Formula & System & Functional & Remark & Result \\
\hline
amorphous Si3N4 with 4.3 NH2 and 4.3 NH per nm² & reaction N-H* + MoCl5 → N-MoCl4* + HCl at a full inhibitor layer of hexafluoroacetylacetone (enol) (bound by Hhfac + NH2* → C5HO2F6* + NH3; 1.7 per nm²), less one molecule per cell,, 1.16 nm² cell & r2SCAN+rVV10 & not checked against measurements; its edge-sharing tetrahedra may be unusually reactive; one patch of a glass that a learned potential made; the slab has a lower form & transition-state energy relative to the separated reactants -0.10 eV; ΔE‡ (from the adsorbed state) 1.15 eV; ETS(inhibited) − ETS(uninhibited), each at its best site 0.89 eV; ΔE_rxn (separated reactants → adsorbed products) -0.61 eV; ΔE_rxn (separated reactants → separated products) -0.36 eV \\
amorphous SiO2 with 4.1 OH per nm² & reaction O-[C3H9Si]* + RuCpEt(CO)2 → O-Ru(C5H5)(CO)2* + [C3H9Si]Et (RuCpEt(CO)2 = dicarbonyl(cyclopentadienyl)(ethyl)ruthenium) at a full inhibitor layer of (dimethylamino)trimethylsilane (bound by SiMe3(NMe2) + H* → SiC3H9* + C2H7N; 2.8 per nm²), less one molecule per cell,, 1.45 nm² cell & ωB97M-V//r2SCAN+rVV10 & not checked against measurements; from a constrained structure, not a true saddle; one patch of a glass that a learned potential made; the slab has a lower form & transition-state energy relative to the separated reactants 4.18 eV; ΔE‡ (from the adsorbed state) 4.95 eV \\
pristine W(110) & reaction [C4H7O]* + Hf(NMe2)4 → NMe2* + [C4H7O]Hf(NMe2)3* (Hf(NMe2)4 = tetrakis(dimethylamido)hafnium) at a full inhibitor layer of butanal (bound by butanal → C4H7O* + ½ H2; 4.0 per nm²), less one molecule per cell,, 1.48 nm² cell & r2SCAN+rVV10 & not checked against measurements & transition-state energy relative to the separated reactants 0.26 eV; ΔE‡ (from the adsorbed state) 1.44 eV; ΔE_rxn (separated reactants → adsorbed products) -0.83 eV \\
pristine Ru(0001) & reaction Hf(MeCp)2Me(OMe) → C14H19HfO* + H* (by C-H scission; Hf(MeCp)2Me(OMe) = methoxo(methyl)bis(methylcyclopentadienyl)hafnium) at a full inhibitor layer of butylphosphonic acid (bound by BuPO3H2 → PC4H10O3* + ½ H2; 5.7 per nm²), 1.57 nm² cell & r2SCAN+rVV10 & not checked against measurements; a surface atom is drawn up, over an unknown barrier; from a constrained structure, not a true saddle; the reference layer relaxed to a lower form & transition-state energy relative to the separated reactants 7.40 eV; ΔE‡ (from the adsorbed state) 8.07 eV; ETS(inhibited) − ETS(uninhibited), each at its best site 9.73 eV \\
amorphous Al₂O₃ with 7.2×10¹⁴ OH/cm² & reaction [C6H4N3]* + MoO2Cl2 → Cl* + [C6H4N3]MoO2Cl at a full inhibitor layer of benzotriazole (bound by benzotriazole + OH* → C6H4N3* + H2O; 3.6 per nm²), 1.11 nm² cell & ωB97M-V//r2SCAN+rVV10 & not checked against measurements; from a constrained structure, not a true saddle; one patch of a glass that a learned potential made; the slab has a lower form; the top may be a constrained point on the way into the layer & transition-state energy relative to the separated reactants 1.25 eV; ΔE‡ (from the adsorbed state) 1.80 eV \\